Calculations on Sc4GaC2Sb (P-6m2, hexagonal) with r2SCAN yield an elastic stiffness constant C33 of 205.5 GPa, an elastic stiffness constant C44 of 60.19 GPa, a ν_H of 0.228, a speed of sound (longitudinal, polycrystalline) of 6.380 km/s, a S-wave velocity of the polycrystalline material of 3.785 km/s and a Debye temperature (elastic) of 480.0 K.
With PBEsol, we obtain for UPtSb (P63/mmc) an elastic stiffness constant C33 of 246.6 GPa, an elastic stiffness constant C44 of 62.49 GPa, a maximum atom-resolved spin moment of 1.853 Bohr magnetons and a ν_H of 0.393.
With PBEsol, we obtain for the Sc-Al-Co compound Sc2AlCo3 (R-3m, rhombohedral) (on the lattice of Sc2FeCo3) an elastic stiffness constant C33 of 258.2 GPa, an elastic stiffness constant C44 of 47.77 GPa, a ν_H of 0.341, a speed of sound (longitudinal, polycrystalline) of 6.556 km/s, a S-wave velocity of the polycrystalline material of 3.217 km/s and a Debye temperature (elastic) of 456.0 K.
Calculations on Cd3Hg2ZnTe6 (cadmium mercury zinc telluride) (P3m1, trigonal) with r2SCAN yield an elastic stiffness constant C33 of 76.61 GPa, an elastic stiffness constant C44 of 12.43 GPa, a ν_H of 0.340, a speed of sound (longitudinal, polycrystalline) of 3.094 km/s, a S-wave velocity of the polycrystalline material of 1.522 km/s and a Debye temperature (elastic) of 156.9 K.